Simulation summary

Calculations on the (11-23) face of cadmium indium aluminum oxide (Cd3InAlO6) (R3m, rhombohedral) with DFT-r2SCAN (remark: may be polar) yield a surface energy γ of 0.96 J/m². Calculations on the (210) face of magnesium silicide (MgSi23) (Pm-3n, cubic) with DFT-r2SCAN (remark: perhaps lowered by a distortion) yield a surface energy γ of 1.09 J/m². With DFT-r2SCAN, we obtain for the (201) surface of Ti3Pt2Zn (Pmma) a surface energy γ of 2.13 J/m². With DFT-r2SCAN, we obtain for the (13-41) face of gallium vanadium oxide (Ga3VO7) (R3m, rhombohedral) a surface energy γ of 1.04 J/m². Calculations on the (110) face of potassium thorium oxide (K4ThO4) (P-1, triclinic) with DFT-r2SCAN (remark: perhaps lowered by a distortion) yield a surface energy γ of 0.33 J/m². With DFT-r2SCAN, we obtain for the (001) face of Ba2Cd3Bi4 intermetallic (Cmce, orthorhombic) a surface energy γ of 0.39 J/m². Calculations on the (31-1) face of zirconium nitride (Zr5N2) (C2/c, monoclinic) with DFT-r2SCAN yield a surface energy γ of 2.14 J/m². With DFT-r2SCAN, we obtain for the (20-1) face of LiMgAg3 intermetallic (P2_1/m, monoclinic) a surface energy γ of 0.86 J/m².